baddeleyite-type HfO2, defect pair of yttrium substituting for hafnium and an oxygen-site vacancy, O sublattice position coordinated by 3 Hf atoms, mean separation 2.08 Å, total spin magnetization 1 μB (charge state 0), 0 μB (charge state -1) by r2SCAN meta-GGA (remark: the host also self-traps holes; such values missed their lab check) -> PL FWHM (0 K, hole capture, initial charge -1) 0.47 eV